Calculated properties

monoclinic K<sub>5</sub>OCl [C2/c] was studied in r2SCAN+rVV10, where its density ρ equals 1.52 g/cm^3, its E<sub>hull</sub> (compound itself excluded from the hull) equals 71 meV atom⁻¹, its cohesion energy equals 2.36 eV/atom and its density of states at the Fermi level equals 0.30 per eV per atom.
Within DFT (r2SCAN), hexagonal Ni<sub>3</sub>Pa [P6<sub>3</sub>/mmc] is found to have a density ρ of 11.92 g/cm^3, an E<sub>hull</sub> (compound itself excluded from the hull) of 25 meV atom⁻¹, a cohesion energy of 5.45 eV/atom and a density of states at the Fermi level of 0.39 per eV per atom.
cotunnite hafnia [Pnma] was studied in DFT (r2SCAN), where its density ρ equals 11.76 g/cm^3, its E<sub>hull</sub> (compound itself excluded from the hull) equals 116 meV atom⁻¹ and its cohesion energy equals 7.70 eV/atom. In the lab, HfO2 (monoclinic, P21/c) shows a cohesive energy of 7.6959 eV per atom (0 K). In the lab, HfO2 (phase not stated) shows a density of 10.108 g/cm³ (X-ray diffraction).
Within r2SCAN+rVV10, AcSb [Fm-3m] is found to have a density ρ of 7.46 g/cm^3, an E<sub>hull</sub> (compound itself excluded from the hull) of -331 meV atom⁻¹ and a cohesion energy of 4.82 eV/atom.
monoclinic zirconium selenite (Zr(SeO<sub>3</sub>)<sub>2</sub>) [P2<sub>1</sub>/c] was studied in r2SCAN+rVV10, where its density ρ equals 4.13 g/cm^3, its E<sub>hull</sub> (compound itself excluded from the hull) equals -50 meV atom⁻¹ and its cohesion energy equals 4.98 eV/atom. In the lab, Zr(SeO3)2 (phase not stated) shows a density of 4.3 g/cm³.
Within DFT (r2SCAN), Ba2LaGaO5 [P21/c] is found to have a density ρ of 5.96 g/cm^3, an E<sub>hull</sub> (compound itself excluded from the hull) of -8 meV atom⁻¹ and a cohesion energy of 5.74 eV/atom.
Within DFT (r2SCAN), LaBiMgSiO6 [R3] is found to have a density ρ of 7.41 g/cm^3, an E<sub>hull</sub> (compound itself excluded from the hull) of 88 meV atom⁻¹ and a cohesion energy of 5.72 eV/atom.
Within r2SCAN+rVV10, cubic In<sub>4</sub>SbAs<sub>3</sub> [P-43m] is found to have a density ρ of 5.63 g/cm^3, an E<sub>hull</sub> (compound itself excluded from the hull) of 18 meV atom⁻¹, a cohesion energy of 3.12 eV/atom and a density of states at the Fermi level of 0.00 per eV per atom.